Calculated properties

* Ti2VO6 (Pnnm), (100) surface, 4.7 Å film: HSE12s largest spin moment on one atom 0.821 μB
* Y2Sc5GaN8 (C222), neutral N interstitial, 32-atom cell: r²SCAN+D3(BJ) (remark: doubtful: the result may have an error that comes from the set-up or the analysis) largest spin moment on one atom 0.220 μB
* VHf2SeS5 (Cm): HSE06 largest spin moment on one atom 1.099 μB
* Co3Se4O10Cl2 (C2/m): LDA+U largest spin moment on one atom 2.626 μB